{"formula": "Mg23AuZn4Ga4", "sg": "P1", "xc": "HSE06", "electronic density of states near the Fermi level (within about 0.4 eV) [states/eV per atom]": 0.331}
{"formula": "(11-20) La2RhPtP2 surface", "sg": "P-6m2", "case": "film 8.3 angstroms in thickness", "xc": "HSE06", "computed E_gap [eV]": 0.00}
{"formula": "ScTaCr4", "sg": "F-43m", "xc": "PET-OMat-S (machine-learned potential)", "incompressibility [GPa]": 192}
{"formula": "ThCuAsO", "sg": "P4/nmm", "xc": "SG4", "volume [Å³/atom]": 16.0}
{"formula": "ordered Ge2Sn1.5Si1.5C3", "sg": "Cm", "xc": "r2SCAN", "average bond length from Si to its 2 closest atoms [Å]": 1.949, "average bond length from Sn to its 2 closest atoms [Å]": 2.219}
{"formula": "PtAu2", "sg": "I4/mmm", "case": "Ni substituting for Pt, 1 in 9", "xc": "optB88-vdW", "remark": "doubtful: it includes the strain energy of another functional's geometry", "energy of substitution [eV]": 0.13}
{"formula": "In6Te2Se3S", "sg": "P3m1", "case": "substitutional tin on the indium site (site 6 of 6), 1/18 substitution", "xc": "r2SCAN+D3(BJ)", "lattice constant a [Å]": 4.105, "cell length c [Å]": 25.59, "avg. dopant–NN distance (4 neighbors) [Å]": 2.870, "ΔV/V (per-atom volumes) [%]": 0.462}
{"formula": "rutile VO2", "sg": "P42/mnm", "case": "Y substituting for V, 1 in 8", "xc": "HSE06", "electronic density of states near the Fermi level (within about 0.4 eV) [states/eV per atom]": 0.062, "spin polarization near the Fermi level [%]": 100, "net spin magnetization integrated over the cell [μ_B]": 6, "highest spin moment of any atom [μ_B]": 0.924}
{"formula": "CrZn8", "sg": "I4/mmm", "xc": "MGGAC", "net magnetization [μ_B/atom]": 0.40}
{"formula": "Zr3AlN", "sg": "Cmcm", "xc": "LDA", "electronic density of states near the Fermi level (within about 0.4 eV) [states/eV per atom]": 0.622}
{"formula": "SrNbIr2Al", "sg": "I-4m2", "case": "neutral Al-on-Nb antisite, 25-atom cell", "xc": "PBEsol", "electronic density of states near the Fermi level (within about 0.4 eV) [states/eV per atom]": 0.664}
{"formula": "Sr2AgCu3Sb4", "sg": "C222", "case": "Eu substituting for Sr, 1 in 6", "xc": "PBEsol", "energy of substitution [eV]": -0.06}
{"formula": "Ga2PAs", "sg": "Pm", "xc": "HSE06", "computed width of the largest electronic gap close to E_F [eV]": 1.877, "computed energy separation between the highest filled and lowest empty states [eV]": 1.877, "lab value": "GaP0.5As0.5 (alloy, F-43m): band gap 2.05 eV"}
{"formula": "TaSi2", "sg": "P3212", "case": "Au substituting for Si, 1 in 18", "xc": "r2SCAN+D3(BJ)", "electronic density of states near the Fermi level (within about 0.4 eV) [states/eV per atom]": 0.263}
{"formula": "Al2Se3", "case": "(110) film, roughly 7 Å in thickness, outermost Se sites occupied by Te", "xc": "mBEEF", "ionization potential [eV]": 6.17}
{"formula": "ordered Sn0.5GeSi1.5N4", "sg": "Pm", "case": "substitutional indium on the germanium site (site 1 of 2), 1/4 substitution", "xc": "MS2", "computed width of the largest electronic gap close to E_F [eV]": 1.882, "computed energy separation between the highest filled and lowest empty states [eV]": 0.000}